DFT results

Formula & Symmetry & Functional & ρ(300 K) [μΩ·cm] \\
\hline
In7SnO12 & R-3 & r²SCAN & 12.8 \\
Ti4GeB2N2 & P-6m2 & r²SCAN & 21.2 \\
ErHg2Cd & Fm-3m & r²SCAN & 12.2 \\
TiAg2C & I4/mmm & r²SCAN & 11.2 \\
La2CoIrB2 & P21 & r²SCAN & 101.3 \\
MgRhB & Pnma & r²SCAN & 28.6 \\
Hf2Be2C3 & R-3m & r²SCAN & 15.1 \\
Sc3ZrC3O & Pm-3m & r²SCAN & 19.6 \\
Pt4Zn3Ga & Pmmm & r²SCAN & 5.4 \\
Ti3BeB4C & P-6m2 & r²SCAN & 10.4 \\
Cu3Sn2Sb & P63/mmc & r²SCAN & 10.2 \\
Zr8C2N3 & C2/m & r²SCAN & 65.0 \\
Rb4Au7Sn2 & R-3m & r²SCAN & 87.8 \\
MgNi3B2 & P6222 & r²SCAN & 33.6 \\
SrCaNi2H6 & Fm-3m & GGA-PBEsol & 3.3 \\
Ni4Be3Si2 & R-3m & r²SCAN & 10.2 \\